First-principles data

[r²SCAN+rVV10] SiO2(101) (α-cristobalite, 4.9 single silanols/nm²), band of the antisymmetric Si-C stretch of CH3 bonded to Si (mixed with the rock of CH3 bonded to Si; skeletal bend at Si bonded to two C, N and O; one mode per cell) at the reacting site after the step O-H* + SiMe3(NC4H8) → O-SiMe2(NC4H8)* + CH4, 1.6 nm² cell (remark: such values missed their lab check in r2SCAN+rVV10; the product may have lower forms): harmonic vibrational frequency = 805 1/cm